Calculated properties

An ordered alloy with Be on 1 of 16 Cu sites in Cu (Fm-3m) (neutral Cu15Be cell of symmetry Im-3m) was studied in DFT (PBEsol), where its average lattice parameter a referred to the host unit cell equals 3.545 Å.
Within RPBE, an ordered alloy with Rh on 1 of 16 W sites in W (Im-3m) (neutral W15Rh cell of symmetry Pm-3m) is found to have an average lattice parameter a referred to the host unit cell of 3.190 Å.
An ordered alloy with V on 1 of 16 Mo sites in Mo (Im-3m) (neutral Mo15V cell of symmetry Pm-3m) was studied in DFT (PBEsol), where its average lattice parameter a referred to the host unit cell equals 3.121 Å.
Within DFT (PBEsol), an ordered alloy with selenium at a site fraction x = 1/16 on the germanium sublattice of germanium (Fd$\bar{3}$m) (neutral Ge15Se cell of symmetry F-43m) is found to have an average lattice parameter a referred to the host unit cell of 5.731 Å.